r²SCAN predicts that triclinic Ba4Bi2O9 (P-1) has a highest longitudinal-optic (LO) polar mode frequency of 642 cm-1.

r2SCAN+U and HSE06 predicts that triclinic In2CrF6 (P-1) has a highest longitudinal-optic (LO) polar mode frequency of 584 cm-1.

r2SCAN and r2SCAN+rVV10 predicts that orthorhombic Rb2PtS2 (Immm) has a highest longitudinal-optic (LO) polar mode frequency of 335 cm-1.

r²SCAN predicts that triclinic RbSO4F (P-1) has a highest longitudinal-optic (LO) polar mode frequency of 1338 cm-1.

r²SCAN predicts that tetragonal AgPN2 (I-42d) has a highest longitudinal-optic (LO) polar mode frequency of 1131 cm-1.

r²SCAN predicts that YSiS3 (P21/c) has a highest longitudinal-optic (LO) polar mode frequency of 583 cm-1.

r²SCAN gives trigonal RbLiCrO4 (P31c) a highest longitudinal-optic (LO) polar mode frequency of 993 cm-1.

r²SCAN predicts that Ho2Ge2O7 (P41212) has a highest longitudinal-optic (LO) polar mode frequency of 901 cm-1.

PBEsol+U predicts that murdochite-type Mg6MnO8 has a highest longitudinal-optic (LO) polar mode frequency of 690 cm-1.

r²SCAN gives orthorhombic rubidium phosphate (Pnma) a highest longitudinal-optic (LO) polar mode frequency of 1053 cm-1.

r²SCAN predicts that rhombohedral KCd4P3 (R-3m) has a highest longitudinal-optic (LO) polar mode frequency of 295 cm-1.

r²SCAN predicts that orthorhombic La3GaOS5 (Pnma) has a highest longitudinal-optic (LO) polar mode frequency of 448 cm-1.

r2SCAN+rVV10 and HSE06 predicts that monoclinic CrPSe2S2 (C2/m) has a highest longitudinal-optic (LO) polar mode frequency of 600 cm-1.

r2SCAN and r2SCAN+rVV10 gives monoclinic Ag2CdSiTe3Se (Cm) a highest longitudinal-optic (LO) polar mode frequency of 390 cm-1.

r²SCAN gives trigonal AgMgGaF6 (P-31c) a highest longitudinal-optic (LO) polar mode frequency of 563 cm-1.

r2SCAN and HSE06 gives tetragonal Sc2IrO6 (P42/mnm) a highest longitudinal-optic (LO) polar mode frequency of 780 cm-1.